DFT results

[r²SCAN+rVV10] SnBiYO₆ (space group P321, No. 150): E_form = -2.1 eV per atom
[r²SCAN+rVV10] Mn₃SiSe₅ (space group Pmn2₁, No. 31): E_form = -0.8 eV per atom
[r2SCAN] AgPt₃Ti₂ (space group C2/m, No. 12): E_form = -0.8 eV per atom
[r2SCAN] Ge₂TcO₆ (space group Pbcn, No. 60): E_form = -1.7 eV per atom
[HSE06] Al₃P₃N₈ (space group P4₃32, No. 212): E_form = -0.8 eV per atom
[r²SCAN+rVV10] ZrInCuTe₄ (space group P4/nmm, No. 129): E_form = -0.4 eV per atom
[r²SCAN+rVV10] Ga₂ScNiS₅ (space group P3m1, No. 156): E_form = -1.1 eV per atom
[r2SCAN] Hg3Ti6N5 (space group P63/mmc): E_form = -1.4 eV per atom
[r²SCAN+rVV10] RuSr₂IO₆ (space group P-1, No. 2): E_form = -1.9 eV per atom
[r2SCAN] Sc₃N (space group R3m, No. 160): E_form = -1.1 eV per atom
[r2SCAN] Cu₃SrO₃ (space group C2/m, No. 12): E_form = -1.3 eV per atom
[r2SCAN] Sc2MoO5 (space group Pnnm): E_form = -3.1 eV per atom
[r2SCAN] Fe₂HoGe₂ (space group I4/mmm, No. 139): E_form = -0.5 eV per atom
[r2SCAN] TiGaBa₃N₄ (space group Cmcm, No. 63): E_form = -0.9 eV per atom
[r²SCAN+U] NH₄FeMo₂O₈ (space group Pnma, No. 62): E_form = -1.5 eV per atom
[r²SCAN+U+rVV10] TiCO₃ (space group P1, No. 1): E_form = -2.4 eV per atom